Q: What does PET-OMat-S (machine-learned potential) give for TiMn$_{2}$Ga$_{5}$ in No. 139?
A: The second-order elastic constant C$_{44}$ is 61.71 GPa, the ν$_{H}$ is 0.267, the v$_{L}$ (polycrystal) is 5.088 km s⁻¹, the S-wave velocity of the polycrystalline material is 2.868 km s⁻¹ and the Debye temperature (elastic) is 388.2 K.

Q: What does PET-OMat-S (machine-learned potential) give for Cu$_{2}$CaGeSe$_{4}$ in No. 121?
A: The second-order elastic constant C$_{44}$ is 21.64 GPa, the ν$_{H}$ is 0.365, the v$_{L}$ (polycrystal) is 3.751 km s⁻¹, the S-wave velocity of the polycrystalline material is 1.728 km s⁻¹ and the Debye temperature (elastic) is 199.3 K.

Q: What does PET-MAD-S 1.6 (machine-learned potential) give for SnGe$_{4}$Si$_{7}$ in No. 156?
A: The second-order elastic constant C$_{44}$ is 39.68 GPa, the ν$_{H}$ is 0.252, the calculated Vickers hardness (empirical relation) is 6.767 GPa, the v$_{L}$ (polycrystal) is 5.963 km s⁻¹, the S-wave velocity of the polycrystalline material is 3.434 km s⁻¹ and the Debye temperature (elastic) is 404.8 K.

Task: estimate the GFN1-xTB (tight binding) result for Ga$_{6}$As$_{5}$Sb in No. 156.
Answer: second-order elastic constant C$_{44}$ 23.54 GPa, ν$_{H}$ 0.307, calculated Vickers hardness (empirical relation) 3.763 GPa, v$_{L}$ (polycrystal) 4.199 km s⁻¹, S-wave velocity of the polycrystalline material 2.215 km s⁻¹ and Debye temperature (elastic) 252.4 K